First-principles data

## Co2NiIr2Al5 [P-1], C2/m order
SOGGA11 results
mean density of states in a window of roughly ±0.4 eV centred on E$_{F}$: 0.462 states/eV per atom
spin polarisation of the electronic states near the Fermi level: 2.34 %
highest spin moment of any atom: 0.382 Bohr magnetons

## CaAgZnSi2 [F222], F222 order
r²SCAN results
mean density of states in a window of roughly ±0.4 eV centred on E$_{F}$: 0.195 states/eV per atom
relative energy vs. I-4m2 ordering: -1.894 meV atom⁻¹

## NpH$_{3}$ [P-3m1]
LDA results
mean density of states in a window of roughly ±0.4 eV centred on E$_{F}$: 1.240 states/eV per atom

## Zr$_{3}$HfSe$_{2}$Te$_{6}$ [P2/m], biaxial ε$_{∥}$ = -2.4%, (010) plane
v2-sregTM results
mean density of states in a window of roughly ±0.4 eV centred on E$_{F}$: 0.256 states/eV per atom